Calculated properties

Calculations on V<sub>5</sub>CoPt<sub>4</sub> (P4/mmm) with DFT (r2SCAN) yield an energy of formation of -0.49 eV/atom.
Calculations on PdPtSi2 (Pmn21) with DFT (LDA) (remark: doubtful: it includes the strain energy of another functional's geometry) yield an energy of formation of -0.68 eV/atom.
With DFT (r2SCAN), we obtain for Co4PdNi3 (C2/m) an energy of formation of 0.03 eV/atom.
With DFT (r2SCAN), we obtain for CaCoPdGe<sub>2</sub> (I-4m2) (remark: doubtful: it includes the strain energy of another functional's geometry) an energy of formation of -0.55 eV/atom.
With mBEEF, we obtain for PtPd8Zn2 (C2/m) (remark: doubtful: it includes the strain energy of another functional's geometry) an energy of formation of -0.26 eV/atom.
Calculations on Ba2Cu2O3 (C2/m) with DFT-PBEsol yield an energy of formation of -1.70 eV/atom.
Calculations on Nb<sub>3</sub>Ti<sub>5</sub>C<sub>8</sub> (R3m) with DFT (r2SCAN) yield an energy of formation of -0.93 eV/atom.
With PET-MAD-S 1.6 (machine-learned potential), we obtain for Pd<sub>6</sub>Zn<sub>2</sub>B (Fm-3m) an energy of formation of -0.44 eV/atom.